DFT results

Task: estimate the r2SCAN+rVV10 with HSE06 band edges result for Cmcm ScGe2(010) on Fm-3m NaCl(100) (remark: this method failed a lab check: a barrier's change between two metals on one substrate).
Answer: Φ<sub>Bn</sub> 0.65 eV and Φ<sub>Bp</sub> 6.04 eV

Task: estimate the r2SCAN+rVV10 result for Ti(0001) [P6<sub>3</sub>/mmc] on top of AlP(111)A [F-43m] (remark: this method failed a lab check: work of separation).
Answer: work of interfacial separation 3.27 J/m²

Task: estimate the r²SCAN result for substitutional Ga on the Si site at the Ti<sub>3</sub>SiC<sub>2</sub>(0001)/4H-SiC(0001) interface (3.05×10¹⁴/cm²) (remark: the cell has a built-in field; a lone dopant may differ; an idealized interface; this method failed its lab check on Si and Ge).
Answer: n-type SBH 1.33 eV and valence-band Schottky barrier 1.27 eV

Q: What does r2SCAN+rVV10 give for CdTe(110) [F-43m] on top of Y<sub>2</sub>S<sub>3</sub>(10-1) [P2<sub>1</sub>/m]?
A: The work of interfacial separation is 0.40 J/m², the shortest nearest-neighbor distance across the interface is 2.52 Å and the interfacial dipole is 0.29 eV.

Task: estimate the r2SCAN+rVV10 result for the rutile-structured TiO<sub>2</sub>(110)–V(110) interface.
Answer: interface spacing 1.17 Å

Q: What does r²SCAN give for the Al(001)/Si(001) contact (remark: an idealized interface; this method failed its lab check)?
A: The n-type SBH is 0.63 eV and the valence-band Schottky barrier is 0.15 eV.

Q: What does r2SCAN with HSE06 band edges give for Ni<sub>3</sub>Mo deposited on a-HfO<sub>2</sub> (remark: a learned potential made the glass; doubtful)?
A: The Φ<sub>Bp</sub> is 3.589 eV.

Task: estimate the HSE06+SOC result for the In<sub>x</sub>Ga<sub>1−x</sub>As (x = 0.5625)/In<sub>0.375</sub>Ga<sub>0.625</sub>As<sub>0.75</sub>Sb<sub>0.25</sub> heterojunction on a (001) InP substrate.
Answer: conduction band offset ΔE<sub>c</sub> (positive if lower in In<sub>0.5625</sub>Ga<sub>0.4375</sub>As) 0.141 eV, valence band offset ΔE<sub>v</sub> (positive if lower in In<sub>0.375</sub>Ga<sub>0.625</sub>As<sub>0.75</sub>Sb<sub>0.25</sub>) -0.291 eV, calculated band gap of In<sub>0.5625</sub>Ga<sub>0.4375</sub>As 0.601 eV and calculated band gap of In<sub>0.375</sub>Ga<sub>0.625</sub>As<sub>0.75</sub>Sb<sub>0.25</sub> 0.451 eV

Q: What does r2SCAN+rVV10 with HSE06 band edges give for FeSi<sub>2</sub>(110) [Cmce] contacted by Au(110) [Fm-3m] (remark: this method failed a lab check: a barrier's change between two metals on one substrate)?
A: The Φ<sub>Bn</sub> is 1.26 eV and the Φ<sub>Bp</sub> is 0.37 eV.

Task: estimate the r²SCAN result for Sb substituting for Si at the Ti<sub>5</sub>Si<sub>3</sub>(10-11)/Si(001) interface (1.69×10¹⁴/cm²) (remark: an idealized interface; this method failed its lab check).
Answer: Δφ<sub>Bn</sub>, doped minus clean interface -0.02 eV

Task: estimate the r2SCAN+rVV10 with HSE06 band edges result for the Zr-ended CaZrO<sub>3</sub>(010)–CuAu(101) interface.
Answer: Φ<sub>Bn</sub> 2.55 eV

Q: What does r2SCAN with HSE06 band edges give for crystalline MoTiN<sub>2</sub> deposited on a-Al<sub>2</sub>O<sub>3</sub>, with 7 O/nm² at the interface (remark: a learned potential made the glass; doubtful)?
A: The Φ<sub>Bp</sub> is 2.478 eV.

Task: estimate the r²SCAN result for In in place of Ge or Si at the interface of NiSi0.5Ge0.5(010) on Si0.5Ge0.5(001) (0.81×10¹⁴ per cm²) (remark: the Fermi level reaches a band edge; an idealized interface; this method failed its lab check).
Answer: Δφ<sub>Bn</sub>, doped minus clean interface 0.01 eV

Q: What does r²SCAN give for NbGa<sub>3</sub> on AlGaN<sub>2</sub>(0001)?
A: The interface energy is 1.29 J/m².

Task: estimate the r2SCAN+rVV10 result for Fm-3m RbF(100) on Pm-3m LaAlO3(110).
Answer: work of interfacial separation 0.69 J/m², shortest nearest-neighbor distance across the interface 1.82 Å and interfacial dipole -2.51 eV

Q: What does r2SCAN+rVV10 with HSE06 band edges give for SrCaSi(100) [Pnma] contacted by Cu<sub>3</sub>Al(100) [Pmmn] (remark: this method failed a lab check: a barrier's change between two metals on one substrate)?
A: The Φ<sub>Bn</sub> is 0.63 eV and the Φ<sub>Bp</sub> is 0.21 eV.

Q: What does HSE give for F-43m GaP(110) on I-42d CuGaS2(110) (remark: this method missed its lab check)?
A: The conduction band offset ΔE<sub>c</sub> (positive if lower in CuGaS<sub>2</sub>) is 0.25 eV.

Q: What does r2SCAN+rVV10 give for BiGaO<sub>3</sub>(001) [Pcca] on top of InGa<sub>3</sub>N<sub>4</sub>(010) [Cm] [wurtzite (11-20)]?
A: The work of interfacial separation is 1.77 J/m², the shortest nearest-neighbor distance across the interface is 1.91 Å and the interfacial dipole is 0.50 eV.

Task: estimate the r2SCAN+rVV10 with HSE06 band edges result for BaZrN<sub>2</sub>(001) [P4/nmm] contacted by WN(10-10) [P-6m2] (remark: this method failed a lab check: a barrier's change between two metals on one substrate).
Answer: Φ<sub>Bn</sub> 1.67 eV and Φ<sub>Bp</sub> 0.32 eV

Task: estimate the r2SCAN+rVV10 with HSE06 band edges result for the InSe/ZrSe<sub>2</sub> vdW heterojunction.
Answer: conduction band offset ΔE<sub>c</sub> (positive if lower in ZrSe<sub>2</sub>) 0.828 eV

Task: estimate the r2SCAN+rVV10 result for Pt<sub>2</sub>Si<sub>3</sub>(0001) [P6<sub>3</sub>/mmc] on top of CuS(0001) [P6<sub>3</sub>/mmc].
Answer: work of interfacial separation 3.19 J/m², shortest nearest-neighbor distance across the interface 2.12 Å and work function of Pt<sub>2</sub>Si<sub>3</sub> minus that of CuS 0.08 eV

Q: What does r2SCAN+rVV10 give for Pmmn CuTe(001) on C2/c Y2SiO5(11-1)?
A: The shortest nearest-neighbor distance across the interface is 2.80 Å and the interfacial dipole is 0.19 eV.

Task: estimate the r2SCAN+rVV10 result for Ag<sub>2</sub>BaSnS<sub>4</sub>(010) [I222] on top of LaBr<sub>3</sub>(10-10) [P6<sub>3</sub>/m].
Answer: work of interfacial separation 0.29 J/m², shortest nearest-neighbor distance across the interface 3.00 Å and interfacial dipole 0.06 eV

Q: What does r²SCAN give for Au5Sn on CdS(0001)?
A: The interface energy is 0.17 J/m².

Q: What does r²SCAN give for Sc<sub>5</sub>Si<sub>3</sub> on Si(111), with Al segregation?
A: The interface energy is 0.51 J/m².

Task: estimate the r2SCAN+rVV10 with HSE06 band edges result for SrCuAs(0001) [P6<sub>3</sub>/mmc] contacted by Zr<sub>3</sub>Al<sub>3</sub>C<sub>5</sub>(0001) [P6<sub>3</sub>/mmc] (remark: this method failed a lab check: a barrier's change between two metals on one substrate).
Answer: Φ<sub>Bn</sub> 0.79 eV and Φ<sub>Bp</sub> -0.26 eV

Q: What does r2SCAN with HSE06 band edges give for TaNi2 on 3C-SiC(001) (remark: this method failed its lab check)?
A: The Φ<sub>Bn</sub> is 0.67 eV and the Φ<sub>Bp</sub> is 1.55 eV.

Task: estimate the r2SCAN+rVV10 result for W(110) [Im-3m] on top of SnSe(010) [Cmcm].
Answer: shortest nearest-neighbor distance across the interface 2.51 Å and interfacial dipole 0.65 eV

Q: What does r2SCAN+rVV10 give for PbO(100) [Pbcm] on top of PtS(112) [P4<sub>2</sub>/mmc]?
A: The work of interfacial separation is 0.56 J/m², the shortest nearest-neighbor distance across the interface is 2.70 Å and the interfacial dipole is -1.55 eV.

Task: estimate the r²SCAN result for Pt<sub>3</sub>In on SiGe(100).
Answer: interface energy -0.74 J/m²

Q: What does r2SCAN+rVV10 give for Ti<sub>3</sub>Se<sub>4</sub>(11-20) [P6<sub>3</sub>/m] on top of MoGe<sub>2</sub>(100) [Pnma]?
A: The work of interfacial separation is 1.40 J/m², the shortest nearest-neighbor distance across the interface is 2.50 Å and the work function of Ti<sub>3</sub>Se<sub>4</sub> minus that of MoGe<sub>2</sub> is -0.38 eV.

Task: estimate the r2SCAN+rVV10 result for Fe(100) [Im-3m] on top of AgGaS<sub>2</sub>(101) [I-42d].
Answer: shortest nearest-neighbor distance across the interface 2.29 Å and interfacial dipole -1.38 eV